H loss from cyclo[C(O)CCHCH$_2$CCHCHCH$_2$]* to the surface, giving cyclo[C(O)CCHCHCCHCHCH$_2$]* + H*, on Rh(211) was studied in rev-vdW-DF2 (remark: not checked against measurements), where its ΔE of reaction with adsorbates at infinite separation equals -0.28 eV.
Within harmonic transition-state theory on optB88-vdW//rev-vdW-DF2, SiI$_2$* dissociation to SiI* + I* on the CoSi(100) surface exposing both Co and Si (remark: the same calculation in rev-vdW-DF2 missed its lab check on barriers) is found to have a lg(k$_{fwd}$/s⁻¹) at 200 °C of 11.0, a lg(k$_{fwd}$/s⁻¹) at 300 °C of 11.3, a lg(k$_{fwd}$/s⁻¹) at 400 °C of 11.5, a base-10 logarithm of the per-site reverse rate constant in s⁻¹ at 300 °C and unit coverages of 11.3 and a common logarithm of the reaction probability per molecule striking the surface from the gas at 300 °C of 0.0.
Si(CH$_3$)$_2$F–OSiH$_3$ + F⁻(aq) (Si–O cleavage, low-k OSG cluster model) (3 additional explicit H₂O, etchant at 1 mol L⁻¹, associative reaction path) was studied in LC-ωPBE-D3(BJ)/SMD//B3LYP-D4 (remark: this method missed its lab check), where its free energy of activation ΔG$_{act}$ (25 °C, max. rise from reactants or any prior minimum) equals 82.9 kJ mol⁻¹ and its log10 of the Eyring rate constant per bond (s⁻¹) at 25 °C and 1 M etchant equals -1.7.
An O atom (bonded to 3 In and 1 Zn; 3.55 Å from the defect) at interstitial H (charge -1; as a hydroxyl; nearest metals Zn at 2.2 Å, Zn at 2.4 Å, Zn at 2.4 Å, Ga at 2.6 Å and In at 2.9 Å) in amorphous In-Ga-Zn oxide (In:Ga:Zn = 1:1:4) was studied in r2SCAN (remark: not checked against measurements; a learned potential made the glass; it may ionize in a larger cell; metals trap two of the electrons, and in HSE06 such forms are almost never as stable as charge +1; without the cell's charged background, about 0.2 eV higher per unit of positive charge; with the core hole its sign may differ), where its O 1s BE shift (initial state only) vs. mean O BE of the defect-free film equals -0.38 eV and its initial-state O 1s core-level binding energy shift relative to the same atom in the defect-free structure equals -0.58 eV.
Within harmonic transition-state theory on rev-vdW-DF2, the reaction cyclo[CH(Si)CHCHCHCH]* → (Cp)* + Si* on Si-terminated Mo3Si(110) (remark: this method missed its lab check on barriers) is found to have a lg(k$_{fwd}$/s⁻¹) at 200 °C of 10.2, a lg(k$_{fwd}$/s⁻¹) at 300 °C of 10.6, a lg(k$_{fwd}$/s⁻¹) at 400 °C of 10.8 and a base-10 logarithm of the per-site reverse rate constant in s⁻¹ at 300 °C and unit coverages of 7.1.
polar orthorhombic (Pca21) Hf0.5Zr0.5O2 with Mg on 3.12% of the cation sites and compensating vacancies on 1.56% of the O sites ((111) film at -1% biaxial strain, one quasi-random Zr16Hf15MgO63 cell, uniform polarization reversal with the polar and spacer layers swapping roles) was studied in HSE06 on r2SCAN+rVV10 geometries (remark: not checked against measurements), where its polarization reversal barrier equals 51.6 meV per formula unit.
Within r2SCAN+rVV10, GaN in the flat-layer P6_3/mmc-type hexagonal structure (planarity imposed), with Ca on 25% and Ti on 25% of cation sites (zero stress, one Ga$_{24}$Ca$_{12}$Ti$_{12}$N$_{48}$ special quasirandom structure (SQS)) is found to have an ECN of N of 3.6 and a mean bond length of nitrogen atoms of 2.019 Å.
stepped Ir(211) with one Ir atom at a depth of 4.6 Å replaced by Sb was studied in rev-vdW-DF2 (remark: this method missed its lab check on pure metals), where its ΔE$_{sub}$ (Sb from SbH$_3$(g) − 3/2 H$_2$(g), Ir to Ir(s)) equals -0.03 eV.
O-vacancy defect in a-In-Ga-Zn-O of metal composition In:Ga:Zn = 5:1:6 (atomic) (realization no. 7 of the 162-atom cell) was studied in HSE06 (remark: a learned potential made the glass; not checked against measurements; the RPA puts such levels lower in energy; corrected for the glass's own relaxation), where its E$_{CBM}$ − ε(+2/0), each charge state in its own ground-state site equals -0.49 eV.
Within r2SCAN+rVV10, one Ar atom in borophosphosilicate glass with three B and two P to 14 Si (modelled as Si28B6P4O75) (at one cell's bottleneck, in a ring of 5 Si, 3 B, 2 P and 10 O atoms, centred 1.95 Å from the nearest atom of the undisturbed glass, closest contact Ar to B 2.56 Å, at the transition state) (remark: the glass is a bond-switching model) is found to have a maximum guest harmonic frequency in the frozen-host approximation of 240 cm-1 and a 2nd highest harmonic vibrational wavenumber of the guest in the rigid glass of 140 cm-1.
Within ωB97M-V/C-PCM//B3LYP-D4, the breaking of the Y-O bond in a cluster model of Y$_2$O$_3$, Y(OH)F(H$_2$O)-OY(OH)$_2$(H$_2$O), on reaction with H$_3$PO$_4$ in the aqueous phase (3 additional explicit water molecules, 1 M etchant, pathway in which the metal first binds the incoming group) (remark: this method missed its lab check; the vibrations don't confirm a saddle; the metal has fewer neighbors than in many solids, so may react far more easily than its film; the metal may hold too few waters; ωB97M-V's barriers on metals are below measured ones; forms with a further bridge, which can be much lower, were left out) is found to have a free energy of activation ΔG$_{act}$ (25 °C, max. rise from reactants or any prior minimum) of 21.6 kJ mol⁻¹ and a log10 of the Eyring rate constant per bond (s⁻¹) at 25 °C and 1 M etchant of 9.0.
Within harmonic transition-state theory on optB88-vdW//rev-vdW-DF2, dissociation of adsorbed Al(CH$_3$)$_2$ClI into Al(CH$_3$)$_2$Cl* and I* on Al-terminated θ-CuAl$_2$(001) (remark: the same calculation in rev-vdW-DF2 missed its lab check on barriers; the saddle has no imaginary mode on a rigid slab) is found to have a lg(k$_{fwd}$/s⁻¹) at 200 °C of 10.4, a lg(k$_{fwd}$/s⁻¹) at 300 °C of 10.6, a lg(k$_{fwd}$/s⁻¹) at 400 °C of 10.7 and a base-10 logarithm of the per-site reverse rate constant in s⁻¹ at 300 °C and unit coverages of 9.8.
Within ωB97M-V/SMD//B3LYP-D4, the first transition state in the aqueous cleavage of the Si-O bond of Si(OSiH3)2(CH3)-OSiH3 (a cluster model of a low-k organosilicate) by water (helped by F⁻) (3 further explicit waters, etchant at 1 mol/L, associative path; at this point: Si-O forms) is found to have a Wiberg bond order between the central Si and the leaving O of 0.70, an IAO charge on the central Si atom of 1.77 e, an IAO charge on the leaving O of -1.01 e and a Wiberg bond order (WBO) of the forming silicon–oxygen bond of 0.25.
Within PBEsol, wurtzite-structure AlN with 8.33% of its cation sites occupied by Gd ((0001)-oriented film at +3% biaxial strain, single Al$_{44}$Gd$_4$N$_{48}$ special quasirandom structure) (remark: the same calculation in r2SCAN+rVV10 missed its lab check) is found to have a thickness-extensional coupling factor squared, k_t² of 18.9 %.
an O vacancy holding one H in amorphous In-Zn oxide (In:Zn = 2:1) (total charge +1, r(H–In)₁ = 1.87 Å, r(H–In)₂ = 1.99 Å, r(H···O) = 2.45 Å to the nearest O) was studied in r2SCAN (remark: a learned potential made the glass; this method's wavenumbers just missed their lab check), where its top harmonic frequency among the H vibrations equals 1543 cm-1 and its net Bader charge of H equals -0.48 e.
Within LAK on r2SCAN geometries, an O atom (bonded to 2 Ga and 1 Zn; 3.49 Å from the defect) at interstitial H (charge -1; as a hydroxyl; nearest metals Ga at 2.5 Å, Ga at 2.6 Å, Ga at 2.6 Å, In at 2.7 Å and Ga at 3.4 Å) in a-InGaZnO (In:Ga:Zn = 1:2:1) (remark: such values missed their lab check; a learned potential made the glass; metals trap two of the electrons, and in HSE06 such forms are almost never as stable as charge +1; includes a lasting rearrangement of the glass) is found to have a ¹⁷O quadrupole coupling C_Q (eQV_zz/h) of 4.69 MHz.
ZrO$_2$:Sc (6.25 cat%) in the monoclinic P21/c phase with compensating V_O on 1.56% of sites (epitaxially strained to the (001) plane of the polar phase at -3% biaxial strain, in its own lowest-energy orientation, single Zr$_{30}$Sc$_2$O$_{63}$ SQS) was studied in r2SCAN+rVV10 (remark: not checked against measurements), where its calculated band gap (counting any defect levels) equals 3.94 eV.
heavily doped InAs (F-43m) with 1.56% substitution of As by Se ([Se] = 2.8×10²⁰ cm⁻³) (ordered doping with neutral centers, lattice parameters constrained to undoped r2SCAN+rVV10 values, excluding spin-orbit coupling) was studied in r2SCAN (remark: not checked against measurements; the sampled k-points may miss some valleys), where its height of the Fermi level above the conduction band bottom in the undoped crystal with the same free-electron density and a uniform neutralising background equals 1.201 eV.
BH$_2$I(a) → BH$_2$(a) + I(a) on the Mo(321) facet was studied in harmonic transition-state theory on rev-vdW-DF2 (remark: this method missed its lab check on barriers; no saddle was found on the path), where its base-10 logarithm of the per-site reverse rate constant in s⁻¹ at 300 °C and unit coverages equals 0.9 and its common logarithm of the reaction probability per molecule striking the surface from the gas at 300 °C equals 0.0.
Within LC-ωPBE-D3(BJ)/SMD//B3LYP-D4, the breaking of the Si-O bond in a cluster model of SiO$_2$, SiF$_3$-OSi(OH)$_2$F, on reaction with HF in the aqueous phase (3 additional explicit H₂O, etchant at 1 mol L⁻¹, associative reaction path) (remark: this method missed its lab check; in ωB97M-V/SMD it lies below a neighboring minimum, so is no barrier from that side) is found to have a G(TS3, H transfer) − G(isolated reactants) at 25 °C of 2.3 kJ mol⁻¹.
wurtzite Al$_{0.67}$Sc$_{0.33}$N carrying Be on the cation sublattice at 4.17% site occupancy and O on the anion sublattice at 4.17% site occupancy (zero stress, one Al$_{30}$Sc$_{16}$Be$_2$N$_{46}$O$_2$ special quasirandom structure (SQS)) was studied in PBEsol (remark: the same calculation in r2SCAN+rVV10 missed its lab check), where its thickness-extensional coupling factor squared, k_t² equals 26.0 %.
Within DD-r2SCAN, Ru on Hf's site in monoclinic HfO2 (P21/c) (in its lowest form at each charge) (remark: the supercell may bias an open shell's anisotropy; not checked against measurements) is found to have a minimum eigenvalue of the elastic dipole tensor P(q = +1), electron chemical potential at the VBM (positive for a defect that expands the host) of -13.7 eV, a middle of the three eigenvalues of the elastic dipole P, charge state q = +1, Fermi level pinned at the VBM, P > 0 for expansion of -3.5 eV and a maximum principal elastic dipole, charge +1, E$_F$ − E$_{VBM}$ = 0 (positive for expansion) of 3.3 eV.
Within r2SCAN+rVV10//rev-vdW-DF2, AlH$_2$Cl* on Al/Rh-terminated RhAl(110) (remark: the same calculation in rev-vdW-DF2 missed its lab check on binding energies) is found to have a harmonic ΔG$_{ads}$ at 200 °C, 10 Pa of -2.45 eV, a harmonic ΔG$_{ads}$ at 300 °C, 10 Pa of -2.22 eV and a harmonic ΔG$_{ads}$ at 400 °C, 10 Pa of -1.98 eV.
The reaction Si-O + HF → Si-F + H-O of one molecule with one Si-O bond in H-free amorphous silicon oxycarbide with 9 at.% C (Si$_{42}$C$_{10}$O$_{64}$ model) (in the reactant complex for cleavage of one typical Si–O bond (length 1.61 Å, Si–O–Si angle 122°, Si center bound to 4 O, departing O to 2 Si)) was studied in r2SCAN+rVV10 (remark: the glass is a bond-switching model), where its net charge on the attacked Si by Bader partitioning equals 3.24 e, its leaving O Bader charge equals -1.62 e, its QTAIM charge of the molecule's F atom equals -0.78 e and its Bader effective charge of the H atom that undergoes transfer equals 0.75 e.